[r²SCAN] zinc-blende AlP: distance between Al and its 4 nearest P neighbours = 2.37 Å, Al–P bond-stretching stiffness for each of the 4 P atoms closest to Al = 6.3 eV/Å²
[r²SCAN] InP, Al_In center, neutral: distance between Al and its 4 nearest P neighbours = 2.40 Å, Al–P bond-stretching stiffness for each of the 4 P atoms closest to Al = 5.3 eV/Å²